First-principles data

Within r2SCAN+rVV10, a 4-atom Ta cluster on the bare, p(2×2)-reconstructed Si(100) surface with buckled dimers (most stable structure located, not reacted with the substrate) (remark: this method missed its lab check; may include a change of the surface itself; an atom lies within the surface; the flat form isn't level) is found to have a binding energy per atom relative to isolated adatoms (positive = bound) of 0.42 eV.
a Ni cluster of 2 atoms on θ-TaN(0001) with the next N layer fully replaced by NH (most stable structure located, not reacted with the substrate) was studied in r2SCAN+rVV10 (remark: this method missed its lab check; rests on an intact structure that is metastable against reacting with the surface; the program warned about an electronic state; the slab's magnetism may be an artefact; an idealized termination), where its binding energy per atom relative to isolated adatoms (positive = bound) equals -0.23 eV, its ΔE for detaching one adatom to infinite separation on the surface equals -0.45 eV, its formation energy per atom with respect to bulk metal equals 2.43 eV and its E_b = (E_slab + n E_atom − E_cluster/slab)/n equals 2.42 eV.
Cu3 cluster on Cu(111) (most stable structure located, not reacted with the substrate) was studied in r2SCAN+rVV10 (remark: this method missed its lab check), where its binding energy per atom relative to isolated adatoms (positive = bound) equals 0.23 eV, its ΔE for detaching one adatom to infinite separation on the surface equals 0.46 eV, its formation energy per atom with respect to bulk metal equals 0.72 eV and its E_b = (E_slab + n E_atom − E_cluster/slab)/n equals 3.42 eV.
Within r2SCAN+rVV10, a supported Cu_6 cluster on a graphene sheet (most stable structure located, not reacted with the substrate) (remark: this method missed its lab check) is found to have a binding energy per atom relative to isolated adatoms (positive = bound) of 1.67 eV, a ΔE for detaching one adatom to infinite separation on the surface of 2.37 eV, a formation energy per atom with respect to bulk metal of 1.84 eV, an E_b = (E_slab + n E_atom − E_cluster/slab)/n of 2.30 eV, a fragmentation energy into adsorbed clusters of 4 and 2 atoms of 2.38 eV and a fragmentation energy into adsorbed clusters of 3 and 3 atoms of 2.62 eV.